Pd5InP (P4/mmm) by DFT (PBEsol) → formation energy -0.60 eV/atom
AuZnGa (P-62m) by PET-OMat-S (machine-learned potential) → formation energy -0.15 eV/atom
TaNbZnNi (P4mm) by r2SCAN meta-GGA → formation energy -0.12 eV/atom
V2Mo3 (R-3m) by PET-OMat-S (machine-learned potential) → formation energy -0.12 eV/atom
monoclinic Al5 Cu3 (P2/m, #10) by PET-MAD-S 1.6 (machine-learned potential) → formation energy -0.11 eV/atom
In4AlGaP2As4 (Cm) by r²SCAN+D3(BJ) → formation energy -0.40 eV/atom
tetragonal Mg4 Ni1 Rh1 (I422, #97) by r2SCAN meta-GGA → formation energy -0.26 eV/atom
tetragonal Mo1 Pt2 (I4/mmm, #139) by DFT (PBEsol) → formation energy -0.23 eV/atom
hexagonal As1 Ba1 Pt1 (P$\bar{6}$m2, #187) by r²SCAN-L → formation energy -1.08 eV/atom
tetragonal Al1 Hf1 Ir2 Y1 (I$\bar{4}$m2, #119) by optB88-vdW → formation energy -0.93 eV/atom
rhombohedral Ge1 Mg1 Se2 (R$\bar{3}$m, #166) by DFT (PBEsol) → formation energy -0.71 eV/atom
tetragonal Bi4 Cs1 K1 Mg4 Rb2 (I4mm, #107) by r²SCAN+D3(BJ)-ATM+SOC → formation energy -0.60 eV/atom
hexagonal Ag1 Al2 Ti1 (P$\bar{6}$m2, #187) by HSE06 hybrid DFT (remark: doubtful: it includes the strain energy of another functional's geometry) → formation energy -0.23 eV/atom
InAl4P3Bi2 (R3m) by AM05 (remark: doubtful: it includes the strain energy of another functional's geometry) → formation energy -0.11 eV/atom
cubic Al1 Mg1 Rh1 Ti1 (F$\bar{4}$3m, #216) by PET-OMat-S+D3(BJ) (machine-learned potential) → formation energy -0.58 eV/atom
cubic Cu3 Ir1 (Pm$\bar{3}$m, #221) by r²SCAN+rVV10 → formation energy 0.11 eV/atom
hexagonal Al1 Au1 Ti1 (P$\bar{6}$m2, #187) by RPA@r²SCAN → formation energy -0.47 eV/atom
orthorhombic Ag1 Cu1 Fr2 S4 Ti1 (C222, #21) by TM → formation energy -1.06 eV/atom
tetragonal Ca1 K1 P1 (P4/nmm, #129) by r2SCAN meta-GGA → formation energy -0.76 eV/atom
orthorhombic Ba2 Mg1 O3 (Immm, #71) by BEEF-vdW → formation energy -2.44 eV/atom
trigonal Ba1 In1 P1 (P3m1, #156) by DFT (PBEsol) → formation energy -0.68 eV/atom
monoclinic Al2 As1 In2 N2 P1 (Cm, #8) by DFT (PBEsol) → formation energy -0.24 eV/atom
rhombohedral Ag3 Au1 Te2 (R32, #155) by r²SCAN+D4 → formation energy 0.00 eV/atom
orthorhombic C1 N3 V4 (Pmm2, #25) by mBEEF → formation energy -0.96 eV/atom
rhombohedral Cs3 F4 Tl1 (R3m, #160) by DFT-LDA → formation energy -2.58 eV/atom
tetragonal Cd1 Ni1 Si2 Y1 (I$\bar{4}$m2, #119) by r2SCAN meta-GGA → formation energy -0.47 eV/atom
monoclinic Al1 Ga2 Na3 O6 (C2/m, #12) by r2SCAN meta-GGA → formation energy -2.29 eV/atom
orthorhombic Cu4 Ga1 La2 Sn1 Zn2 (C222, #21) by PET-MAD-S 1.6 (machine-learned potential) → formation energy -0.37 eV/atom
BeZn2S3 (R3m) by PET-OMat-S+D3(BJ) (machine-learned potential) → formation energy -0.92 eV/atom
Ti3TaN (Pm-3m) by vdW-DF-cx → formation energy -0.90 eV/atom
Sc6Pd4AlIn (I4/mmm) by DFT-LDA (remark: doubtful: it includes the strain energy of another functional's geometry) → formation energy -0.75 eV/atom
trigonal Au1 La1 Sb2 Zn1 (P3m1, #156) by vdW-DF3-opt2 → formation energy -0.56 eV/atom